Calculated properties

monoclinic Mn2Sb3O6Cl (space group P2/c) was studied in r²SCAN+U+rVV10 shifted to the HSE06 gap, where its RI at 589 nm (25° from the c axis) equals 2.11, its real part of the refractive index for E ∥ b at 589 nm equals 2.15 and its principal refractive index at 589 nm (11° from a) equals 2.16.